Simulation summary

CuScSeTe [R3m] (uniaxially strained by -3% along [11-20]) was studied in B3PW91, where its computed energy band gap equals 0.9 eV.